Calculated properties

formula & symmetry & case & functional & remark & result & lab value \\
\hline
ScGaAl₂O₆ & Cm & SL with (m, n) = (1, 1) & MACE-MPA-0 (machine-learned potential) & - & atomic volume 10.9 Å³/atom & - \\
SnGePAs & Cm & - & PET-OMat-S (machine-learned potential) & - & formation energy per atom 0.05 eV per atom & - \\
HfTiO4 & P-4m2 & - & PBEsol & doubtful & direction-averaged hole mass mh (harmonic mean) 1.120 m₀ & - \\
Ag2GaAlSe4 & I-4 & - & PET-OMAD-S (machine-learned potential) & - & elastic stiffness constant C44 13.73 GPa & - \\
EuSrAu₂As₂ & P3̄m1 & - & PET-OMat-S (machine-learned potential) & - & formation energy per atom -0.93 eV per atom & - \\
VTaC2 & R-3m & - & AM05 & doubtful: it includes the strain energy of another functional's geometry & formation energy per atom -0.54 eV per atom & - \\
Bi2Te3 & - & sheet, two layers, parallel, Te over Te & PBE+D3(BJ) & - & valence band maximum below the vacuum level 5.10 eV & - \\
HfZrSn₂O₈ & C222 & - & SevenNet-l3i5+D3(BJ) (machine-learned potential) & - & G_Hill 39.26 GPa; Young's modulus (Voigt–Reuss–Hill average) 109.2 GPa; maximum zone-centre vibrational frequency of the computational cell 787.8 cm^-1; Poisson's ratio (Voigt–Reuss–Hill average) 0.391; longitudinal wave velocity of the polycrystalline aggregate 5.946 km s⁻¹; aggregate shear-wave velocity VS 2.518 km s⁻¹ & - \\
TiRuNiAl & P4mm & - & r²SCAN & doubtful: it includes the strain energy of another functional's geometry & formation energy per atom -0.71 eV per atom & - \\
double perovskite Ba₂ZnMoO₆ & - & - & HSE06@PBE & - & calculated bandgap 4.11 eV & - \\
InGaSTe & - & sheet, two layers, turned 180°, S over Ga & PBE+D3(BJ) & - & interlayer binding energy Eb of the two sheets 0.293 J/m^2 & - \\
In2IBr & Amm2 & 1 + 1 superlattice & PET-OMat-S+D3(BJ) (machine-learned potential) & - & formation energy per atom -0.78 eV per atom & - \\
Sb₂SSeTe & - & free-standing 2D crystal, two monolayers stacked with a 180° twist, tellurium above antimony & HSE03 & - & calculated bandgap 0.43 eV & - \\
InBN₂ & P3m1 & - & PBE & - & direction-averaged hole mass mh (harmonic mean) 0.358 m₀; maximum zone-centre vibrational frequency of the computational cell 1125 cm^-1 & - \\
GeSb₂S₄ & - & free-standing 2D crystal & HSE06 & doubtful & CBM depth below vacuum 5.86 eV & - \\
Ag3Au3In2 & P-6m2 & - & PET-OMAD-S (machine-learned potential) & - & atomic volume 17.8 Å³/atom & - \\
Sb₂Te₃ & - & free-standing 2D crystal, two monolayers stacked with a 180° twist, tellurium above tellurium & PBE+D3(BJ)+SOC & - & CBM depth below vacuum 4.38 eV & - \\
Li₂Al₂P₂IBr & P3m1 & SL with (m, n) = (2, 2) & PBEsol & - & density ρ 2.793 g/cc; average distance from each atom to its closest neighbor 2.397 Å; unit cell dimension a 4.224 Å; unit-cell edge length c 25.90 Å; mean nearest-neighbour (NN) distance of iodine for a coordination number of 4 2.943 Å; mean nearest-neighbour (NN) distance of bromine for a coordination number of 4 2.794 Å & - \\
PtSeTe & - & free-standing 2D crystal, parallel-stacked bilayer, Te on top of Te & SCAN & doubtful & E_vac − EF 5.23 eV & - \\
Mo₂P₂O & R3̄m & - & PBEsol & - & calculated bandgap 0.00 eV & - \\
ordered Mg₀.₅Cd₀.₅O & P4̄m2 & - & PBEsol & - & direction-averaged hole mass mh (harmonic mean) 0.596 m₀; G_Hill 28.63 GPa; Young's modulus (Voigt–Reuss–Hill average) 79.17 GPa; elastic stiffness constant C11 166.5 GPa; elastic stiffness constant C12 64.35 GPa; elastic stiffness constant C13 103.9 GPa & - \\
HfScN₂ & P4/nmm & SL with (m, n) = (2, 2) & PBE & - & atomic volume 11.6 Å³/atom & - \\
zinc blende AlSb & - & - & GW (G₀W₀@PBEsol) & - & calculated bandgap 1.67 eV & band gap = 1.62 eV (300 K) \\
InS & - & free-standing 2D crystal, bilayer, one layer rotated by 180°, S at the hollow site & r²SCAN & - & CBM depth below vacuum 4.61 eV & - \\
VGeO4 & Cmmm & 1 + 1 superlattice & PBEsol & - & magnetic moment per atom 0.16 μ_B/atom & - \\
RuCoZnGe & F-43m & - & LDA & doubtful: it includes the strain energy of another functional's geometry & formation energy per atom -0.18 eV per atom & - \\
ZnIn₂S₄ & - & free-standing 2D crystal, untwisted bilayer, S over a subsurface S site of the other layer & PBE+D3(BJ) & doubtful & E_vac − EF 6.82 eV & - \\
HfZrCN & P3m1 & 3 + 3 superlattice & PBE & - & atomic volume 12.4 Å³/atom & - \\
GaAlAsP & Pc & SL with (m, n) = (2, 2) & GFN1-xTB (tight binding) & - & atomic volume 22.2 Å³/atom & - \\
Sn₂Pb₂S₂SeTe & Pm & SL with (m, n) = (2, 2) & PET-OMAD-S (machine-learned potential) & - & bulk elastic modulus 37 GPa & - \\
ScNbRuFe & P4mm & - & LDA & doubtful & largest local spin magnetic moment μ_spin 0.000 μB & - \\
CdBr₂ & - & free-standing 2D crystal, bilayer, 0° twist, Br atop Cd & PBE+D3(BJ) & - & valence band maximum below the vacuum level 7.20 eV & - \\